[r2SCAN] tetragonal intermetallic Mg3W5Ag2 (P4/mmm, No. 123): crystal density = 11.77 g/cm^3, decomposition energy (negative if stable) = 218 meV/atom, energy of cohesion = 4.94 eV atom⁻¹, density of states at the Fermi level = 0.51 per eV per atom
[r2SCAN] Ni5B3 (C2): total magnetic moment per atom = 0.00 Bohr magnetons per atom
[r2SCAN] monoclinic strontium tungsten germanide SrW4Ge (P2_1/m, No. 11): mean atomic volume = 20.9 Å³/atom
[r2SCAN+rVV10] monoclinic lanthanum bismuth ruthenium oxide LaBiRuO5 (P2_1/c, No. 14): mean atomic volume = 12.8 Å³/atom
[r2SCAN+rVV10] hexagonal nickel molybdenum sulfide Ni2MoS5 (P-6m2, No. 187): crystal density = 4.72 g/cm^3, decomposition energy (negative if stable) = 119 meV/atom, energy of cohesion = 4.46 eV atom⁻¹, density of states at the Fermi level = 0.32 per eV per atom
[r2SCAN] trigonal silver aluminum titanium oxide AgAlTi2O6 (P-3m1, No. 164): enthalpy of formation = -2.60 eV atom⁻¹
[r2SCAN] tetragonal intermetallic NbV5Au2 (P-4m2, No. 115), (112) surface plane: γ_surf = 2.25 J/m^2
[r2SCAN] cubic intermetallic Co2Ni (Fd-3m, No. 227): modulus of elasticity in shear = 81 GPa, Young's modulus E = 215 GPa
[r2SCAN+rVV10] MgMn4Te5 (I4/mmm): total magnetic moment per atom = 0.00 Bohr magnetons per atom
[r2SCAN] Y2Zn2O5 (C2/c): total magnetic moment per atom = 0.00 Bohr magnetons per atom
[PBEsol] tetragonal intermetallic Mn5Ga2 (I4/mmm, No. 139): modulus of elasticity in shear = 71 GPa, Young's modulus E = 188 GPa
[r2SCAN] monoclinic intermetallic SrHfPtAu2 (P2_1/m, No. 11): enthalpy of formation = -0.91 eV atom⁻¹